According to RPBE, the substitutionally Al-doped Σ5 (210)[001] symmetric tilt GB in fcc Cu (one Al atom per 0.14 nm² of boundary, pulled along its normal at 0 K with the lateral lattice held, 30-site bicrystal 3.6 Å across at its narrowest with boundaries 12 Å apart) (remark: not checked against measurements; usually a few % past an instability) has an ideal tensile strength (the highest normal stress) of 14.9 GPa. According to r2SCAN with HSE06 band edges, a W interstitial (W_i) in ordered Mg0.25Zn0.75Se (space group P-43m) (an ordered alloy) (remark: a lower state may be missing; spin-orbit coupling matters here, and is left out; less sure for a partly filled d or f shell; an unsure finite-size correction; the host's gap may be too narrow) has a transition level above valence band (+3/+2) of 0.89 eV and a transition level below conduction band (+3/+2) of 1.75 eV. At the optB88-vdW//rev-vdW-DF2 level, *CH3F → *CH3 + *F on Mo5Si3(110) (Si-terminated) (remark: not checked against measurements) shows a reaction energy (each species adsorbed separately) of -1.92 eV. According to r2SCAN on HSE06 geometries, a Na interstitial neighboring Si-site C (Na_i–C_Si) in alpha-quartz silica (charge 0, spin 1/2, about C1 symmetry) has a net spin on all the C atoms of 0.68 electrons, a net spin on all the Na atoms of 0.01 electrons, a net spin on all the O atoms of 0.28 electrons and a net spin on all the Si atoms of 0.03 electrons. At the r2SCAN+rVV10//rev-vdW-DF2 level, Cu(Me-amd) adsorbed on Al/Cu-terminated η2-CuAl(001) (axes b < c < a) (Me-amd: N,N'-dimethylacetamidinate) (remark: the same calculation in rev-vdW-DF2 missed its lab check on binding energies) shows a harmonic free energy of adsorption at 10 Pa (200 °C) of -3.34 eV, a harmonic free energy of adsorption at 10 Pa (300 °C) of -3.02 eV and a harmonic free energy of adsorption at 10 Pa (400 °C) of -2.70 eV. At the harmonic transition-state theory on RPBE//rev-vdW-DF2 level, the reaction H2O2* → 2 OH* on Ir(111) precovered with 7.8 CO per nm² (1.03 nm² cell) (remark: the layer rearranges into a higher form than its reference, and a lower one may exist; any barrier to entering the layer is left out) shows a log10 of the reaction probability per collision from the gas (300 °C, if the layer doesn't block it) of -9.9. According to PBEsol at r2SCAN's lattice, a H interstitial neighboring Hf-site Sc (H_i–Sc_Hf) in o-hafnium oxide (space group Pca21) (charge -2, C1 symmetry, local vibrational mode: the 2nd highest of 3) has a harmonic wavenumber of 1324 cm-1. According to r2SCAN, Na on Dy's site in Dy2O3 (space group Ia-3) (on the 8a site with 6 O neighbours at a mean 2.28 Å) has a unpaired electrons outside 4f shells (charge 0) of 0.0, a unpaired electrons outside 4f shells (charge -1) of 1 and a unpaired electrons outside 4f shells (charge -2) of 0.0.